{"formula": "Rh(hfac)(CO)2 adsorbed on Rh(111) precovered with 15.9 Zn per nm²", "case": "1.57 nm² cell, hfac: hexafluoroacetylacetonate", "xc": "rev-vdW-DF2", "shortest interfacial Rh–Zn bond, adsorbate Rh to surface Zn [Å]": 2.76, "shortest interfacial O–Zn bond, adsorbate O to surface Zn [Å]": 2.03, "shortest interfacial C–Zn bond, adsorbate C to surface Zn [Å]": 2.20, "Rh-C bond length of the adsorbed species [Å]": 1.86, "maximum C-O bond length within the adsorbate [Å]": 1.42, "maximum Rh-O bond length within the adsorbate [Å]": 2.09}